monoclinic Co1 Fe1 Ge2 O6 (C2/c) / r2SCAN+U / B/G 2.36 / longitudinal elastic wave velocity (v_l) 6.34 km s⁻¹ / transverse wave speed c_T 3.30 km s⁻¹ / Debye velocity 3.69 km s⁻¹ / θ_D 491 K / amorphous limit of the lattice thermal conductivity 1.4 W/m·K
monoclinic As2 Bi1 La4 Te1 (P2/m) / r2SCAN+rVV10 (remark: metallic, and in good metals electrons carry most of the heat) / B/G 1.73 / longitudinal elastic wave velocity (v_l) 4.11 km s⁻¹ / transverse wave speed c_T 2.35 km s⁻¹ / Debye velocity 2.61 km s⁻¹ / θ_D 244 K / amorphous limit of the lattice thermal conductivity 0.49 W/m·K
hexagonal Ge2 Pd1 Zr6 (P6̄2m) / DFT (r2SCAN) (remark: metallic, and in good metals electrons carry most of the heat) / B/G 2.02 / longitudinal elastic wave velocity (v_l) 5.33 km s⁻¹ / transverse wave speed c_T 2.91 km s⁻¹ / Debye velocity 3.25 km s⁻¹ / θ_D 354 K / amorphous limit of the lattice thermal conductivity 0.83 W/m·K
monoclinic Ba2 Ge1 O2 S2 (P2₁/m) / DFT (r2SCAN) / B/G 1.98 / longitudinal elastic wave velocity (v_l) 3.99 km s⁻¹ / transverse wave speed c_T 2.19 km s⁻¹ / Debye velocity 2.44 km s⁻¹ / θ_D 258 K / amorphous limit of the lattice thermal conductivity 0.58 W/m·K
tetragonal Pd1 Rh1 Sn2 Sr1 (P4/nmm) / DFT (r2SCAN) (remark: metallic, and in good metals electrons carry most of the heat) / B/G 2.55 / longitudinal elastic wave velocity (v_l) 4.15 km s⁻¹ / transverse wave speed c_T 2.11 km s⁻¹ / Debye velocity 2.36 km s⁻¹ / θ_D 249 K / amorphous limit of the lattice thermal conductivity 0.58 W/m·K
monoclinic Cd2 Na4 O10 Si3 (C2/c) / DFT (r2SCAN) / B/G 2.25 / longitudinal elastic wave velocity (v_l) 5.75 km s⁻¹ / transverse wave speed c_T 3.04 km s⁻¹ / Debye velocity 3.40 km s⁻¹ / θ_D 428 K / amorphous limit of the lattice thermal conductivity 1.2 W/m·K
Y2Ir2Al (C2/c) / DFT (r2SCAN) (remark: metallic, and in good metals electrons carry most of the heat) / B/G 3.21 / longitudinal elastic wave velocity (v_l) 4.26 km s⁻¹ / transverse wave speed c_T 2.00 km s⁻¹ / Debye velocity 2.25 km s⁻¹ / θ_D 245 K / amorphous limit of the lattice thermal conductivity 0.62 W/m·K
tetragonal Ir1 Pt1 Zn2 (P4/mmm) / DFT (r2SCAN) (remark: metallic, and in good metals electrons carry most of the heat) / B/G 2.84 / longitudinal elastic wave velocity (v_l) 4.50 km s⁻¹ / transverse wave speed c_T 2.20 km s⁻¹ / Debye velocity 2.48 km s⁻¹ / θ_D 307 K / amorphous limit of the lattice thermal conductivity 0.86 W/m·K
Dy2ZrS5 (Pnma) / DFT (r2SCAN) / B/G 1.87 / longitudinal elastic wave velocity (v_l) 5.17 km s⁻¹ / transverse wave speed c_T 2.89 km s⁻¹ / Debye velocity 3.21 km s⁻¹ / θ_D 351 K / amorphous limit of the lattice thermal conductivity 0.82 W/m·K
rhombohedral O18 Sc2 Se6 Sr3 (R3̄c) / DFT (r2SCAN) / B/G 1.86 / longitudinal elastic wave velocity (v_l) 4.53 km s⁻¹ / transverse wave speed c_T 2.53 km s⁻¹ / Debye velocity 2.82 km s⁻¹ / θ_D 334 K / amorphous limit of the lattice thermal conductivity 0.84 W/m·K
CuPtGaO4 (Imma) / DFT (r2SCAN) / B/G 2.69 / longitudinal elastic wave velocity (v_l) 5.55 km s⁻¹ / transverse wave speed c_T 2.76 km s⁻¹ / Debye velocity 3.10 km s⁻¹ / θ_D 415 K / amorphous limit of the lattice thermal conductivity 1.2 W/m·K
MgInBi2 (P4/mmm) / r2SCAN+rVV10 (remark: metallic, and in good metals electrons carry most of the heat) / B/G 6.51 / longitudinal elastic wave velocity (v_l) 2.53 km s⁻¹ / transverse wave speed c_T 0.90 km s⁻¹ / Debye velocity 1.03 km s⁻¹ / θ_D 101 K / amorphous limit of the lattice thermal conductivity 0.26 W/m·K
tetragonal Ag1 Ba2 Ge3 Zn4 (P4̄m2) / DFT (r2SCAN) (remark: metallic, and in good metals electrons carry most of the heat) / B/G 2.14 / longitudinal elastic wave velocity (v_l) 3.83 km s⁻¹ / transverse wave speed c_T 2.06 km s⁻¹ / Debye velocity 2.29 km s⁻¹ / θ_D 245 K / amorphous limit of the lattice thermal conductivity 0.57 W/m·K
triclinic Cu1 Ni2 O8 P2 (P1̄) / r2SCAN+U / B/G 2.15 / longitudinal elastic wave velocity (v_l) 6.30 km s⁻¹ / transverse wave speed c_T 3.37 km s⁻¹ / Debye velocity 3.77 km s⁻¹ / θ_D 506 K / amorphous limit of the lattice thermal conductivity 1.5 W/m·K
rhombohedral Al1 Au1 S2 (R3̄m) / DFT (r2SCAN) / B/G 2.68 / longitudinal elastic wave velocity (v_l) 4.62 km s⁻¹ / transverse wave speed c_T 2.31 km s⁻¹ / Debye velocity 2.59 km s⁻¹ / θ_D 287 K / amorphous limit of the lattice thermal conductivity 0.71 W/m·K
monoclinic Co1 Cs1 F3 (C2/m) / r2SCAN+U / B/G 2.18 / longitudinal elastic wave velocity (v_l) 3.94 km s⁻¹ / transverse wave speed c_T 2.10 km s⁻¹ / Debye velocity 2.35 km s⁻¹ / θ_D 274 K / amorphous limit of the lattice thermal conductivity 0.70 W/m·K